Computed values

PdNb2S6 (space group #12), conduction electrons by r2SCAN + SOC (remark: The undoped crystal's own electrons and holes change the coefficient by 10 μV/K or more up to 10²¹ per cm³ at 300 K, up to 10²¹ at 600 K and up to 10²¹ at 900 K, and the second set's often at heavier doping and lower temperature too. Those values hang on the overlap, and on giving electrons and holes the same relaxation time. r2SCAN can close a real gap. HSE06 gives these bands a gap of 0.01 eV) => highest power factor over relaxation time (300 K) 2.0 ×10¹⁰ W/(m K² s), highest power factor over relaxation time (600 K) 2.9 ×10¹⁰ W/(m K² s), highest power factor over relaxation time (900 K) 4.9 ×10¹⁰ W/(m K² s)
churchite-(Y) (YPO4·2H2O), conduction electrons by r2SCAN + SOC => highest power factor over relaxation time (300 K) 3.0 ×10¹⁰ W/(m K² s), highest power factor over relaxation time (600 K) 6.7 ×10¹⁰ W/(m K² s), highest power factor over relaxation time (900 K) 9.7 ×10¹⁰ W/(m K² s)
In2BiS4 (space group #126) by r2SCAN+rVV10 => mean phonon frequency (Bi) 75 cm-1, mean phonon frequency (In) 122 cm-1, mean phonon frequency (S) 233 cm-1
NaClO4·2H2O (space group P-1) by r2SCAN and r2SCAN+rVV10 => static dielectric constant 4.8
CoCs2F6 (space group #225) by r2SCAN+U and HSE06 => strongest infrared line 626 cm-1, strongest infrared line's intensity 958 km/mol, total infrared intensity 1208 km/mol, highest polar longitudinal frequency 659 cm-1
BiYSr2O6 (space group #14), calculated at 300 K by DFT (r2SCAN) => frequency below which heat is carried (50%) 52 cm-1, frequency below which heat is carried (90%) 136 cm-1
beta-MoB2 by DFT (r2SCAN) => plasma energy (a) 5.6 eV, plasma energy (c) 7.5 eV
AlAgSiSe4 (space group #82) by hybrid DFT (HSE06) => electronic permittivity 5.75, refractive index 2.40, birefringence 0.011, reflectance below the gap 0.169, electronic polarisability 25.6 Å³ per formula unit
GeS (space group #11), hole carriers by HSE06 + SOC => Seebeck coefficient at 900 K (doping 1e+18 per cm³) 107 μV/K, Seebeck coefficient at 900 K (doping 1e+19 per cm³) 333 μV/K, Seebeck coefficient at 900 K (doping 1e+20 per cm³) 192 μV/K, Seebeck coefficient at 900 K (doping 1e+21 per cm³) 122 μV/K
β-V2O5, hole carriers by r2SCAN + SOC => Seebeck coefficient at 600 K (doping 1e+18 per cm³) 812 μV/K, Seebeck coefficient at 600 K (doping 1e+19 per cm³) 614 μV/K, Seebeck coefficient at 600 K (doping 1e+20 per cm³) 416 μV/K, Seebeck coefficient at 600 K (doping 1e+21 per cm³) 225 μV/K
defect chalcopyrite CdGa2Te4 (space group I-4) by r2SCAN+rVV10 and r2SCAN => strongest Raman line 103 cm-1, strongest Raman line percent of area 52, strongest Raman line efficiency 10000 ×10⁻⁹ per cm per sr, total Raman efficiency 19000 ×10⁻⁹ per cm per sr, mean electronic permittivity 8.70
AlTa3P6O24 (space group #146) by DFT (r2SCAN) (remark: signs depend on the cell's orientation) => piezoelectric stress coefficient (e11) 0.01 C/m², piezoelectric stress coefficient (e14) -0.05 C/m², piezoelectric stress coefficient (e15) 0.06 C/m², piezoelectric stress coefficient (e22) 0.05 C/m², piezoelectric stress coefficient (e31) -0.05 C/m², piezoelectric stress coefficient (e33) -0.10 C/m²